Computed values

GaSiAsSe [R3m]
functional: r2SCAN, static, by perturbation theory
powder-averaged static d: 22.54 pm/V
largest static d for like polarisations: 30.97 pm/V

CoTe₅ [P3̄m1], spin-orbit: if heavy
functional: Eliashberg theory (on r2SCAN's linear response, with PBEsol's spin-orbit correction)
superconducting temperature by isotropic Eliashberg theory: 2.3 K
superconducting temperature by anisotropic Eliashberg theory in r2SCAN, with any correction for spin-orbit coupling: 2.3 K
electron-phonon coupling λ: 0.75
logarithmic mean energy of the phonons that couple in r2SCAN, with any correction for spin-orbit coupling: 7.0 meV
Sommerfeld coefficient γ in r2SCAN, with any correction for spin-orbit coupling: 9.02 mJ/(mol K²)
London penetration depth without defects in r2SCAN, with any correction for spin-orbit coupling: 108 nm

MgBeSi₂N₄ [Pmn2₁]
functional: r²SCAN
shear modulus: 133 GPa
Young's modulus: 327 GPa

RbAgCdTe₂ [I4̄m2]
functional: Boltzmann equation in r2SCAN+rVV10
mean width of the phonons, as a share of their frequency, at 300 K by the Boltzmann equation in r2SCAN: 15.28 %